DFT results

LaB2C2 (space group P4/mbm), r2SCAN structure; HSE06 + Boltzmann transport with a constant mean free path (remark: not checked against measurements); transverse orbital magnetoresistance Δρ/ρ (averaged over three axes, with field times mean free path at 100 T nm) 0.49 %; transverse orbital magnetoresistance Δρ/ρ (averaged over three axes, with field times mean free path at 1000 T nm) 16 %; longitudinal orbital magnetoresistance Δρ/ρ (averaged over three axes, with field times mean free path at 100 T nm) 0.085 %; longitudinal orbital magnetoresistance Δρ/ρ (averaged over three axes, with field times mean free path at 1000 T nm) 3.2 %
orthorhombic Cu2GeSe3, geometry optimized at the r²SCAN level, axis convention a < c < b; LAK + Boltzmann transport with a constant mean free path (remark: not checked against measurements; its Fermi surface is small, so slight doping could change this greatly; it has a gap, or nearly one, in some functional, so may be no metal); transverse orbital magnetoresistance Δρ/ρ (averaged over three axes, with field times mean free path at 100 T nm) 2.5 %; transverse orbital magnetoresistance Δρ/ρ (averaged over three axes, with field times mean free path at 1000 T nm) 110 %; longitudinal orbital magnetoresistance Δρ/ρ (averaged over three axes, with field times mean free path at 100 T nm) 0.42 %; longitudinal orbital magnetoresistance Δρ/ρ (averaged over three axes, with field times mean free path at 1000 T nm) 6.8 %
α-V2C, geometry optimized at the r²SCAN level, axis convention a < c < b; HSE06 + Boltzmann transport with a constant mean free path (remark: not checked against measurements); transverse orbital magnetoresistance Δρ/ρ (averaged over three axes, with field times mean free path at 100 T nm) 2.2 %; transverse orbital magnetoresistance Δρ/ρ (averaged over three axes, with field times mean free path at 1000 T nm) 74 %; longitudinal orbital magnetoresistance Δρ/ρ (averaged over three axes, with field times mean free path at 100 T nm) 1.4 %; longitudinal orbital magnetoresistance Δρ/ρ (averaged over three axes, with field times mean free path at 1000 T nm) 34 %
WGe2 (space group Pnma, no. 62), r2SCAN-relaxed structure, b < a < c; r2SCAN + spin-orbit coupling + Boltzmann transport with a constant mean free path (remark: not checked against measurements); transverse orbital magnetoresistance Δρ/ρ (averaged over three axes, with field times mean free path at 100 T nm) 2.1 %; transverse orbital magnetoresistance Δρ/ρ (averaged over three axes, with field times mean free path at 1000 T nm) 77 %; longitudinal orbital magnetoresistance Δρ/ρ (averaged over three axes, with field times mean free path at 100 T nm) 0.55 %; longitudinal orbital magnetoresistance Δρ/ρ (averaged over three axes, with field times mean free path at 1000 T nm) 11 %
Zn3Ni2Ca (space group P6/mmm, no. 191), r2SCAN lattice parameters and atomic positions; HSE06 + Boltzmann transport with a constant mean free path (remark: not checked against measurements); transverse orbital magnetoresistance Δρ/ρ (averaged over three axes, with field times mean free path at 100 T nm) 8.0 %; transverse orbital magnetoresistance Δρ/ρ (averaged over three axes, with field times mean free path at 1000 T nm) 100 %; longitudinal orbital magnetoresistance Δρ/ρ (averaged over three axes, with field times mean free path at 100 T nm) 3.6 %; longitudinal orbital magnetoresistance Δρ/ρ (averaged over three axes, with field times mean free path at 1000 T nm) 41 %
Y2Rh3Ge (space group R-3m), r2SCAN structure; PBEsol + Boltzmann transport with a constant mean free path (remark: not checked against measurements); transverse orbital magnetoresistance Δρ/ρ (averaged over three axes, with field times mean free path at 100 T nm) 0.74 %; transverse orbital magnetoresistance Δρ/ρ (averaged over three axes, with field times mean free path at 1000 T nm) 25 %; longitudinal orbital magnetoresistance Δρ/ρ (averaged over three axes, with field times mean free path at 100 T nm) 0.45 %; longitudinal orbital magnetoresistance Δρ/ρ (averaged over three axes, with field times mean free path at 1000 T nm) 18 %
B2 CuY, r2SCAN lattice parameters and atomic positions; r2SCAN + spin-orbit coupling + Boltzmann transport with a constant mean free path (remark: not checked against measurements); transverse orbital magnetoresistance Δρ/ρ (averaged over three axes, with field times mean free path at 100 T nm) 0.32 %; transverse orbital magnetoresistance Δρ/ρ (averaged over three axes, with field times mean free path at 1000 T nm) 16 %; longitudinal orbital magnetoresistance Δρ/ρ (averaged over three axes, with field times mean free path at 100 T nm) 0.055 %; longitudinal orbital magnetoresistance Δρ/ρ (averaged over three axes, with field times mean free path at 1000 T nm) 1.6 %
Hg3Ca (space group P6_3/mmc, no. 194), r2SCAN lattice parameters and atomic positions; r2SCAN + Boltzmann transport with a constant mean free path (remark: not checked against measurements); transverse orbital magnetoresistance Δρ/ρ (averaged over three axes, with field times mean free path at 100 T nm) 4.6 %; transverse orbital magnetoresistance Δρ/ρ (averaged over three axes, with field times mean free path at 1000 T nm) 79 %; longitudinal orbital magnetoresistance Δρ/ρ (averaged over three axes, with field times mean free path at 100 T nm) 2.6 %; longitudinal orbital magnetoresistance Δρ/ρ (averaged over three axes, with field times mean free path at 1000 T nm) 38 %
hexagonal Nb5Ge3, r2SCAN lattice parameters and atomic positions; r2SCAN + Boltzmann transport with a constant mean free path (remark: not checked against measurements); transverse orbital magnetoresistance Δρ/ρ (averaged over three axes, with field times mean free path at 100 T nm) 4.9 %; transverse orbital magnetoresistance Δρ/ρ (averaged over three axes, with field times mean free path at 1000 T nm) 89 %; longitudinal orbital magnetoresistance Δρ/ρ (averaged over three axes, with field times mean free path at 100 T nm) 2.3 %; longitudinal orbital magnetoresistance Δρ/ρ (averaged over three axes, with field times mean free path at 1000 T nm) 39 %
Cu2CaSi2 (space group I4/mmm, no. 139), r2SCAN lattice parameters and atomic positions; LAK + Boltzmann transport with a constant mean free path (remark: not checked against measurements); transverse orbital magnetoresistance Δρ/ρ (averaged over three axes, with field times mean free path at 100 T nm) 0.47 %; transverse orbital magnetoresistance Δρ/ρ (averaged over three axes, with field times mean free path at 1000 T nm) 19 %; longitudinal orbital magnetoresistance Δρ/ρ (averaged over three axes, with field times mean free path at 100 T nm) 0.19 %; longitudinal orbital magnetoresistance Δρ/ρ (averaged over three axes, with field times mean free path at 1000 T nm) 9.1 %
AlB2-type YB2 (space group P6/mmm, no. 191), r2SCAN lattice parameters and atomic positions; HSE06 + Boltzmann transport with a constant mean free path (remark: not checked against measurements); transverse orbital magnetoresistance Δρ/ρ (averaged over three axes, with field times mean free path at 100 T nm) 0.31 %; transverse orbital magnetoresistance Δρ/ρ (averaged over three axes, with field times mean free path at 1000 T nm) 17 %; longitudinal orbital magnetoresistance Δρ/ρ (averaged over three axes, with field times mean free path at 100 T nm) 0.094 %; longitudinal orbital magnetoresistance Δρ/ρ (averaged over three axes, with field times mean free path at 1000 T nm) 6.3 %
CaPtGe (space group Pnma), r2SCAN structure, axes b < a < c; PBEsol + Boltzmann transport with a constant mean free path (remark: not checked against measurements); transverse orbital magnetoresistance Δρ/ρ (averaged over three axes, with field times mean free path at 100 T nm) 2.2 %; transverse orbital magnetoresistance Δρ/ρ (averaged over three axes, with field times mean free path at 1000 T nm) 39 %; longitudinal orbital magnetoresistance Δρ/ρ (averaged over three axes, with field times mean free path at 100 T nm) 0.86 %; longitudinal orbital magnetoresistance Δρ/ρ (averaged over three axes, with field times mean free path at 1000 T nm) 18 %